First-principles data

When Sn2Ti3Zr3P in P-62m is calculated with r2SCAN, the formation enthalpy is -0.83 eV/atom. We ran rVV10 on VSSe in P63mc and found that its net spin moment is 0.26 Bohr magnetons per atom. When AlCa2Sr in P4/mmm is calculated with PBEsol (remark: without LO-TO splitting), the ω_max(Γ) is 210 cm-1. We ran HISS on monoclinic copper germanium sulfide in Cc ((001) plane strained biaxially by -1.5%) and found that its atomic volume is 18.0 Å³/atom. We ran r2SCAN+D3(BJ) on ZnMgS2 in Pna21 and found that its theoretical electronic band gap is 3.49 eV. We ran r2SCAN on Cu2CdTi6 in Fmmm (remark: doubtful: the cell and its end members may not have kept one structure) and found that its formation energy referenced to the I4/mmm phases of Ti2Cd and Ti2Cu is 50.97 meV per atom. We ran HSE06 on NiTa8Si3 in P422 and found that its atomic volume is 15.9 Å³/atom. When CuZnHgBTe4 in I-4 is calculated with r2SCAN, the formation enthalpy is -0.12 eV/atom. We ran PBEsol on In8Ta3Hf in I4/mmm and found that its atomic volume is 21.3 Å³/atom. When AlY2Mg in Fm-3m is calculated with PET-OMAD-S (machine-learned potential) (remark: without LO-TO splitting), the ω_max(Γ) is 236 cm-1. When ZnMgAsI in R-3m is calculated with PET-OMat-S+D3(BJ) (machine-learned potential), the atomic volume is 24.1 Å³/atom. We ran PET-OMat-S (machine-learned potential) on Pb2Cd2PSb3 in C2 and found that its B0 is 35 GPa.